Simulation summary

hafnium diphosphide (space group Pnma, no. 62) was studied in r²SCAN, where its computed VBM–CBM gap equals 0.00 eV.

RuBr2F (space group Immm) was studied in r2SCAN+rVV10, where its computed VBM–CBM gap equals 0.00 eV.